DFT results

Cs5KSb2 in P-6m2, No. 187 / SevenNet-0 (machine-learned potential) / average volume per atom: 54.5 Å3/atom
Hf3SnS7Se in P3m1, No. 156 / r²SCAN+D3(BJ) / unit cell dimension a: 3.645 angstrom / length of lattice vector c: 23.70 angstrom / ρ: 5.830 g/cm3 / mean NN distance: 2.553 angstrom
Au3Sn4 in R-3m, No. 166 / HSE06 / average volume per atom: 24.2 Å3/atom
Al2SeS in P21/m, No. 11 / r²SCAN+D3(BJ) / hole conductivity effective mass (directional harmonic mean): 0.616 m_0 / GH: 19.34 GPa / Young's modulus (Voigt–Reuss–Hill average): 48.35 GPa
CoPd3Fe3 in R3m, No. 160 / EAM (force field) / c44: 46.02 GPa / VRH Poisson's ratio: 0.360 / polycrystalline longitudinal sound velocity: 4.887 km/s / polycrystalline transverse sound velocity: 2.285 km/s / elastic-constant Debye temperature TD: 325.3 K
CrO2 in R3m, No. 160 / r²SCAN+rVV10 / ρ: 4.912 g/cm3 / mean NN distance: 1.897 angstrom / unit cell dimension a: 2.608 angstrom / length of lattice vector c: 14.45 angstrom / mean distance d_avg of the 3 nearest atoms from the O site: 1.897 angstrom; vs experiment: CrO2 (tetragonal, P42/mnm): density = 4.89 g/cm³ (298 K)
Co3AuSn6 in R-3m, No. 166 / PBEsol / c33: 174.5 GPa / c44: 60.28 GPa / VRH Poisson's ratio: 0.313 / polycrystalline longitudinal sound velocity: 4.293 km/s / polycrystalline transverse sound velocity: 2.238 km/s / elastic-constant Debye temperature TD: 279.1 K
Cd3SnS3Te in Amm2 / r²SCAN / average volume per atom: 23.7 Å3/atom
orpiment (As2S3) / revM11 / calculated minimum vertical band gap: 8.079 eV; vs experiment: As2S3 (phase not stated): smallest direct gap = 2.8 eV (single crystal, absorption)
Co4Ni3Cu in P2/m / PBEsol / average volume per atom: 10.5 Å3/atom
LiZnCdGaSe4 in I-4, No. 82, +1.5% biaxial strain in the (110) plane / PET-OMat-S (machine-learned potential) / E_strained − E_unstrained: 2.687 meV atom⁻¹ / average in-plane stress (tensile positive): 1.121 GPa
Ca10N4SeS3 in P1 / PBEsol / K0: 63 GPa
PbSnSTe in R3m, No. 160 / SevenNet-l3i5 (machine-learned potential) (remark: without LO-TO splitting) / highest-frequency Γ mode without LO–TO splitting: 212 cm-1
TaNb2Co8Al in R3m, No. 160, spins ferromagnetic / WC / D(E) averaged from about 0.4 eV below to about 0.4 eV above EF: 1.329 states/eV per atom / max. atomic spin moment ms: 0.011 μB
Li3MoO3H3 in R3, No. 146 / HSE06 / E_form: -1.23 eV/atom
Cs2NiBrCl5 in I4mm, No. 107, +2.4% biaxial strain in the (001) plane / PBEsol / calculated minimum vertical band gap: 0.521 eV
Cd3HgS4 in R-3m, No. 166 / MS0 / D(E) averaged from about 0.2 eV below to about 0.2 eV above EF: 0.193 states/eV per atom
C7H8S in P21, +1.2% biaxial strain in the (010) plane / r²SCAN+D4 / electron band mass: 1.41 m_0
C18H10Cl2 in P-1, No. 2, at 6 GPa / HSE06+D3(BJ) (remark: doubtful: the cell isn't fully relaxed; without LO-TO splitting) / highest-frequency Γ mode without LO–TO splitting: 3276 cm-1
Sr2CdZnO2Se2 in P3m1, No. 156 / r²SCAN / K0: 60 GPa
MoIrSi in P-62m, No. 189 / PBEsol / E_form: -0.51 eV/atom
C9H7As3 in P-1 / r²SCAN+D3(BJ) (remark: doubtful: it includes the strain energy of another functional's geometry) / E_form: 0.35 eV/atom
Ti3Te4 in C2/m, No. 12, on the lattice of Ga3Te4 / r²SCAN / D(E) averaged from about 0.2 eV below to about 0.2 eV above EF: 0.508 states/eV per atom / spin polarisation near the Fermi level: 98.59 % / max. atomic spin moment ms: 1.366 μB
VCo3 in Pm-3m, No. 221, +0.8% biaxial strain in the (001) plane / MEAM (force field) / E_strained − E_unstrained: 1.059 meV atom⁻¹ / average in-plane stress (tensile positive): 1.881 GPa
InAlPSb in P21/m, No. 11, -1% biaxial strain in the (001) plane / HSE12s / D(E) averaged from about 0.2 eV below to about 0.2 eV above EF: 0.223 states/eV per atom / E_strained − E_unstrained: 1.698 meV atom⁻¹ / average in-plane stress (tensile positive): -1.131 GPa
Ga7P5Sb2 in R3m, No. 160 / r²SCAN / E_form: -0.36 eV/atom
GaAs in P63/mmc, No. 194 / GFN1-xTB (tight binding) / GH: 17.49 GPa / Young's modulus (Voigt–Reuss–Hill average): 48.18 GPa / c11: 84.06 GPa / c12: 57.88 GPa / c13: 45.52 GPa / c33: 126.1 GPa; vs experiment: GaAs (F-43m): shear modulus = 46.6 GPa, Young's modulus = 117 GPa
CaLaRu4Ge4 in P4/mmm, No. 123 / PBEsol+DMFT / largest local d moment surviving at long times in the paramagnet: 0.077 μB / instantaneous d-shell moment (maximum over sites): 1.451 μB / quasiparticle mass enhancement: 1.110
VNi in P4/mmm, No. 123, -1% uniaxial strain along [001] / PBEsol+DMFT / largest local d moment surviving at long times in the paramagnet: 0.278 μB / instantaneous d-shell moment (maximum over sites): 1.911 μB / quasiparticle mass enhancement: 1.400
ReCo2Si in Fm-3m, No. 225 / HSE06 / net magnetic moment μ: 1.24 Bohr magnetons per atom
BaRhO6I in P312, at 10 GPa / LDA / electron band mass: 1.11 m_0
RbAgHgSe2 in I-4m2 / PBEsol / GH: 10.12 GPa / Young's modulus (Voigt–Reuss–Hill average): 27.13 GPa / c11: 61.23 GPa / c12: 14.01 GPa / c13: 17.99 GPa / c33: 37.13 GPa